Simulation summary

With r2SCAN, we obtain for LaMnOSe2 [C2/m] a rms displacement at 298 K (La, a) of 0.084 Å, a rms displacement at 298 K (La, b) of 0.074 Å, a rms displacement at 298 K (La, c) of 0.085 Å, a rms displacement at 298 K (Mn, a) of 0.080 Å, a rms displacement at 298 K (Mn, b) of 0.093 Å and a rms displacement at 298 K (Mn, c) of 0.090 Å.

Calculations on Ba$_{6}$Te$_{3}$Se$_{2}$S [C2/m] with r2SCAN+rVV10 yield a rms displacement at 298 K (Ba, a) of 0.108 Å, a rms displacement at 298 K (Ba, b) of 0.106 Å, a rms displacement at 298 K (Ba, c) of 0.107 Å, a rms displacement at 298 K (Te, a) of 0.109 Å, a rms displacement at 298 K (Te, b) of 0.109 Å and a rms displacement at 298 K (Te, c) of 0.107 Å.